compound; symmetry; functional; result; experiment
MnO2Sr2Te2Zn; #8; DFT-r2SCAN; "mass density 5.083 g/cm³; average nearest-neighbor distance ⟨dNN⟩ 2.242 Å; lattice parameter a 7.287 Å; b-axis lattice constant 4.212 Å; unit-cell parameter c 12.40 Å; lattice angle β of the conventional cell 90.09 °"; -
Te2TlY; #166; DFT-r2SCAN; "mass density 6.513 g/cm³; average nearest-neighbor distance ⟨dNN⟩ 3.195 Å; lattice parameter a 4.450 Å; unit-cell parameter c 24.46 Å; mean distance d_avg of the 3 nearest atoms from the Te site 3.103 Å"; density = 6.49 g/cm³ (α-NaFeO2 type, X-ray density), a = 4.47, c = 24.32 Å (α-NaFeO2 type)
Al2BaPt2; #139; DFT-r2SCAN; "mass density 8.917 g/cm³; average nearest-neighbor distance ⟨dNN⟩ 2.697 Å; lattice parameter a 4.241 Å; unit-cell parameter c 12.04 Å; mean distance d_avg of the 4 nearest atoms from the Al site 2.514 Å"; -
O4Ra3Sr; #65; DFT-r2SCAN; "mass density 7.859 g/cm³; average nearest-neighbor distance ⟨dNN⟩ 2.750 Å; lattice parameter a 7.930 Å; b-axis lattice constant 11.19 Å; unit-cell parameter c 3.953 Å; mean distance d_avg of the 6 nearest atoms from the O site 2.800 Å"; -
AuPd2Sn2; #164; DFT-r2SCAN; "mass density 10.88 g/cm³; average nearest-neighbor distance ⟨dNN⟩ 2.743 Å; lattice parameter a 4.550 Å; unit-cell parameter c 5.510 Å; mean distance d_avg of the 6 nearest atoms from the Au site 2.809 Å"; -
Cs2F6GaRb; #12; DFT-PBEsol; "mass density 4.675 g/cm³; average nearest-neighbor distance ⟨dNN⟩ 2.243 Å; lattice parameter a 11.18 Å; b-axis lattice constant 6.451 Å; unit-cell parameter c 6.456 Å; lattice angle β of the conventional cell 125.3 °"; -
Hg4Mg2S5Se; #8; DFT-HSE06; "mass density 5.945 g/cm³; average nearest-neighbor distance ⟨dNN⟩ 2.498 Å; lattice parameter a 7.202 Å; b-axis lattice constant 12.44 Å; unit-cell parameter c 6.798 Å; lattice angle β of the conventional cell 90.06 °"; -
C4Ti3W; #166; DFT-PBEsol; "mass density 7.824 g/cm³; average nearest-neighbor distance ⟨dNN⟩ 2.146 Å; lattice parameter a 3.038 Å; unit-cell parameter c 29.91 Å; mean distance d_avg of the 6 nearest atoms from the W site 2.155 Å"; -
Ga2S3; Pbcn; DFT-PBEsol; "mass density 4.485 g/cm³; average nearest-neighbor distance ⟨dNN⟩ 2.390 Å; lattice parameter a 9.007 Å; b-axis lattice constant 6.130 Å; unit-cell parameter c 6.321 Å; mean distance d_avg of the 4 nearest atoms from the S site 2.465 Å"; Ga2S3 (Cc): density = 3.7 g/cm³
C2Cu2N2OS; #6; rVV10; "mass density 2.932 g/cm³; average nearest-neighbor distance ⟨dNN⟩ 1.421 Å; lattice parameter a 3.672 Å; b-axis lattice constant 5.914 Å; unit-cell parameter c 5.929 Å; lattice angle β of the conventional cell 91.92 °"; -
Mg3SnSe4; P4/mmm; DFT-r2SCAN; "mass density 4.674 g/cm³; average nearest-neighbor distance ⟨dNN⟩ 2.725 Å; lattice parameter a 4.013 Å; unit-cell parameter c 11.20 Å; mean distance d_avg of the 6 nearest atoms from the Se site 2.825 Å"; -
RhScTi; #189; DFT-r2SCAN; "mass density 6.011 g/cm³; average nearest-neighbor distance ⟨dNN⟩ 2.581 Å; lattice parameter a 6.494 Å; unit-cell parameter c 4.442 Å; average distance from the Rh site to its first coordination shell 2.637 Å"; -
ordered K0.5Rb0.5AlO2; #82; DFT-r2SCAN; "mass density 3.368 g/cm³; average nearest-neighbor distance ⟨dNN⟩ 2.032 Å; lattice parameter a 5.540 Å; unit-cell parameter c 7.792 Å; mean nearest-neighbour (NN) distance of rubidium for a coordination number of 4 2.863 Å; mean nearest-neighbour (NN) distance of potassium for a coordination number of 4 2.849 Å"; -
ordered Al0.25Sc0.25In0.5N; #10; DFT-r2SCAN; "mass density 6.564 g/cm³; average nearest-neighbor distance ⟨dNN⟩ 2.192 Å; lattice parameter a 5.489 Å; b-axis lattice constant 3.180 Å; unit-cell parameter c 5.495 Å; lattice angle β of the conventional cell 109.4 °"; -
BaSrAsSbO6; Cm; DFT-r2SCAN; "mass density 5.970 g/cm³; average nearest-neighbor distance ⟨dNN⟩ 2.038 Å; lattice parameter a 10.14 Å; b-axis lattice constant 5.744 Å; unit-cell parameter c 5.913 Å; lattice angle β of the conventional cell 123.3 °"; -
Hf2O8SnTi; #35; DFT-r2SCAN; "mass density 7.573 g/cm³; average nearest-neighbor distance ⟨dNN⟩ 2.014 Å; lattice parameter a 6.726 Å; b-axis lattice constant 6.744 Å; unit-cell parameter c 6.299 Å; mean distance d_avg of the 6 nearest atoms from the Sn site 2.067 Å"; -